{"formula": "CoPd3", "sg": "P63/mmc", "xc": "MEAM (force field)", "volume [Å³/atom]": 13.6}
{"formula": "lead diselenide", "sg": "I4/mcm", "case": "Er dopant on a Pb site, 1 out of 8", "xc": "HSE06 hybrid DFT", "theoretical widest gap near the Fermi level [eV]": 0.741, "theoretical gap between filled and empty levels [eV]": 0.000, "net spin moment of the cell [μB]": 4, "largest spin moment on one atom [μB]": 2.979}
{"formula": "NbRh", "sg": "P4/mmm", "case": "Pt dopant on a Rh site, 1 out of 16", "xc": "DFT (PBEsol)", "substitution energy [eV]": -0.62}
{"formula": "LaY3S6", "sg": "P21/m", "case": "(010) surface, 4.0 Å film", "xc": "SG4", "ionization energy [eV]": 6.06}
{"formula": "Co3Ni4Al7", "sg": "P4mm", "case": "Fe substituting for Al (site 1 of 7), 14.3% Fe", "xc": "r2SCAN meta-GGA", "spin polarisation near the Fermi level [%]": -14.31, "largest spin moment on one atom [μB]": 3.166}
{"formula": "Cs2InBiI6", "sg": "Fm-3m", "xc": "HSE06 hybrid DFT", "formation energy [eV/atom]": -1.08}
{"formula": "Zr2TiS4Se2", "sg": "Cm", "case": "neutral S vacancy (site 4 of 4), calculated in a cell of 36 atoms", "xc": "optB86b-vdW", "net spin moment of the cell [μB]": 1.916, "largest spin moment on one atom [μB]": 0.397}
{"formula": "SiS", "sg": "Cmc21", "case": "sheet, 1 layer", "xc": "HISS", "remark": "doubtful: this k-mesh is coarse for a metal", "ionization energy [eV]": 5.87}